First-principles data

adsorbed PF2 on Al/Ru-terminated RuAl(110) by rev-vdW-DF2 (remark: this method missed its lab check) -> formation energy relative to HF(g), PH3(g) and H2(g) -3.08 eV
CH3O on the (211) surface of iridium precovered with 1.8 CH2CHCH2 species per nm², lateral cell area: 1.09 nm² by optB88-vdW//rev-vdW-DF2 (remark: the same calculation in rev-vdW-DF2 missed its lab check on clean surfaces) -> formation energy relative to CH4(g), H2O(g) and H2(g) 0.31 eV, ΔΔE_ads vs. clean surface (positive = weaker binding) 0.13 eV
interstitial O near the interface of SiO2 on Si(110), 4.8 Å into the amorphous SiO2 from interface 1, bonded to 2 Si at charge 0, bonded to 2 Si at charge -2, Fermi level at the VBM of Si, against O2 molecules by HISS (remark: one site in one model; the defect moves or rebonds away from this site; not converged with the cell's size; its depth differs with its charge; not checked against measurements) -> formation energy, charge state -2 1.97 eV
interstitial H near SiO2-covered polar faces of Al0.25Ga0.75N, 2.6 Å into the Al0.25Ga0.75N from interface 2, the N face, (000-1), of Al0.25Ga0.75N against SiO2, bonded to 1 N at charge +1, bonded to 3 Al at charge -1, Fermi level at the VBM of Al0.25Ga0.75N, against H2 molecules by HSE06 hybrid DFT (remark: one site in one model; its depth differs with its charge; not checked against measurements) -> formation energy, charge state -1 4.60 eV
SiH3SiH2 on O/Ru(10-15) at an O precoverage of 8.9 atoms/nm², lateral cell area: 1.35 nm² by RPBE//rev-vdW-DF2 (remark: the same calculation in rev-vdW-DF2 missed its lab check on clean surfaces; the layer rearranges into a higher form than its reference, and a lower one may exist; an adsorbate has partly split; an adsorbed state may be short-lived; the search may have missed a lower arrangement of the layer) -> ΔE_form (ref. SiH4(g) and H2(g)) -0.59 eV, ΔΔE_ads vs. clean surface (positive = weaker binding) 2.32 eV
O interstitial near the interfaces of a HfO2/SiO2/Si(110) gate stack, 0.7 Å into the amorphous SiO2 from interface 1, the upper (110) face of Si against SiO2, bonded to 2 Si at charge 0, bonded to 2 Si at charge -2, Fermi level at the VBM of Si, against O2 molecules by r2SCAN meta-GGA (remark: one site in one model; the defect moves or rebonds away from this site; not checked against measurements) -> formation energy, charge state 0 -4.12 eV
SiHCl2 adsorbed on Ru/Si-terminated CsCl-type RuSi(110) precovered with 16.5 Ru per nm², lateral cell area: 0.97 nm² by optB88-vdW//rev-vdW-DF2 (remark: the same calculation in rev-vdW-DF2 missed its lab check on clean surfaces; the surface itself rearranges; the program warned about an electronic state; an adsorbed state may be short-lived) -> formation energy relative to HCl(g), SiH4(g) and H2(g) -3.77 eV, ΔΔE_ads vs. clean surface (positive = weaker binding) -0.71 eV
Cu(cod) adsorbed on Al/Cu-terminated θ-CuAl2(101), cod: 1,5-cyclooctadiene by optB88-vdW//rev-vdW-DF2 (remark: the same calculation in rev-vdW-DF2 missed its lab check) -> formation energy relative to Cu(s), CH4(g) and H2(g) 7.38 eV
adsorbed Ti(CH2) on Si/Ti-terminated Ti5Si3(0001) by optB88-vdW//rev-vdW-DF2 (remark: the same calculation in rev-vdW-DF2 missed its lab check; the program warned about an electronic state) -> formation energy relative to Ti(s), CH4(g) and H2(g) 0.32 eV
tungsten on the gallium site near the interface of a-HfO2 on a-InGa3Zn2O8, 0.9 Å into the amorphous InGa3Zn2O8 from interface 2, at a site bonded to 4 O, Fermi level at the VBM of amorphous InGa3Zn2O8, against bcc W and α-Ga by r2SCAN meta-GGA (remark: one site in one model; not checked against measurements) -> formation energy, charge state +1 0.08 eV, formation energy, charge state 0 2.51 eV
Sc on Hf's site near the interface of amorphous HfO2 on amorphous InGaZn4O7, 0.7 Å into the amorphous HfO2 from interface 1, at a site bonded to 5 O, Fermi level at the VBM of amorphous InGaZn4O7, against hcp Sc and hcp Hf by HISS (remark: one site in one model; a hybrid's energy for a metal is a doubtful reference; not checked against measurements) -> formation energy, charge state +1 -0.19 eV, formation energy, charge state 0 1.96 eV, formation energy, charge state -1 3.91 eV
hydrogen interstitial close to the amorphous HfO2/amorphous Al2O3 interface, on the a-HfO2 side, 2.7 Å from interface 1, bonds: 1 O at charge +1, 2 Hf at charge -1, Fermi level at the valence band maximum of a-HfO2, chemical potential from H2 molecules by HSE06 hybrid DFT (remark: one site in one model; the H stays a proton, with its electrons on the stack's own atoms; not checked against measurements) -> formation energy, charge state 0 1.84 eV
interstitial O near the interface of amorphous SiO2 on amorphous InGaZnO4 (model 2), 1.9 Å into the amorphous SiO2 from interface 2, bonded to 1 O at charge +1, bonded to 1 In + 1 Si at charge -2, Fermi level at the VBM of amorphous InGaZnO4, against O2 molecules by HSE06 hybrid DFT (remark: one site in one model; not checked against measurements) -> formation energy, charge state +1 0.03 eV, formation energy, charge state 0 1.43 eV
CHCCHCC on Al-terminated NiAl(100) by optB88-vdW//rev-vdW-DF2 (remark: the same calculation in rev-vdW-DF2 missed its lab check) -> ΔE_form (ref. CH4(g) and H2(g)) 5.79 eV
interstitially incorporated H close to where an amorphous Al2O3 film meets bixbyite-phase In2O3(001), 7.3 Å into the bixbyite In2O3 from interface 1, bonded to 1 O at charge +1, bonded to 2 In at charge -1, Fermi level at the VBM of bixbyite In2O3, against H2 molecules by HSE06 hybrid DFT (remark: one site in one model; its depth differs with its charge; not checked against measurements) -> formation energy, charge state +1 -2.72 eV
N_i near the SiO2/Si3N4 interface, depth of 1.2 Å in amorphous SiO2 from interface 1, 1 N neighbor(s) in charge state +3, 3 Si neighbor(s) in charge state -3, EF = E_VBM of a-Si3N4, referenced to molecular N2 by r2SCAN meta-GGA (remark: one site in one model; the defect moves or rebonds away from this site; its depth differs with its charge; not checked against measurements) -> formation energy, charge state +1 2.70 eV, formation energy, charge state -1 3.60 eV
atomic Al adsorbed on Al-terminated D023-ZrAl3(110) by r2SCAN+rVV10//rev-vdW-DF2 (remark: the same calculation in rev-vdW-DF2 missed its lab check) -> formation energy, Al(s) reference 0.05 eV
interstitial O near the interface of Al2SiO5 on GaN(0001), 0.4 Å into the amorphous Al2SiO5 from interface 2, the N face, (000-1), of GaN against Al2SiO5, bonded to 1 H + 1 N at charge 0, bonded to 2 Al at charge -2, Fermi level at the VBM of GaN, against O2 molecules by HISS (remark: one site in one model; the defect moves or rebonds away from this site; not checked against measurements) -> formation energy, charge state 0 0.27 eV
Si on Hf's site near the interface of HfO2 on Si(001), 3.6 Å into the amorphous HfO2 from interface 1, the upper (001) face of Si against HfO2, at a site bonded to 8 O, Fermi level at the VBM of Si, against Si and hcp Hf by r2SCAN meta-GGA (remark: one site in one model; includes a wider rearrangement of the stack; not converged with the cell's size; not checked against measurements) -> formation energy, charge state 0 1.62 eV
N* on Rh(111) at an acac* precoverage of 1.9 nm⁻², 1.57 nm² cell, acac: acetylacetonate by rev-vdW-DF2 (remark: this method missed its lab check on clean surfaces) -> ΔE_form (ref. NH3(g) and H2(g)) 0.34 eV
O adatom on the Mo(321) surface with an initial O areal density of 7.8 nm⁻², lateral cell area: 1.67 nm² by optB88-vdW//rev-vdW-DF2 (remark: the same calculation in rev-vdW-DF2 missed its lab check on clean surfaces; the layer rearranges into a higher form than its reference, and a lower one may exist) -> ΔE_form (ref. H2O(g) and H2(g)) -1.52 eV
fluorine interstitial defect in amorphous In-Ga-Zn oxide of metal composition In:Ga:Zn = 10:1:1, site where it relaxes to a fluoride ion in charge state -1, F coordinated to two In atoms at 2.04 and 2.08 Å, EF at the CBM, relative to ½F2 by DD-PBE0 (remark: a learned potential made the glass; not checked against measurements; one site in one model) -> formation energy of the defect in the -1 charge state -3.28 eV
Hf(HN(CH3)2)(N(CH3)2)2(NH2)Cp adsorbed on Hf/N-terminated HfN(100) by optB88-vdW//rev-vdW-DF2 (remark: the same calculation in rev-vdW-DF2 missed its lab check) -> formation energy relative to Hf(s), CH4(g), NH3(g) and H2(g) 4.70 eV
B_i close to the Si(001)–Si4O5N2 boundary, 0.5 Å into the amorphous Si4O5N2 from interface 2, bonded to 1 O + 2 Si at charge +1, bonded to 1 N + 1 O + 1 Si at charge -1, Fermi level at the VBM of Si, against α-rhombohedral B by HISS (remark: one site in one model; includes a wider rearrangement of the stack; not checked against measurements) -> formation energy, charge state -1 3.91 eV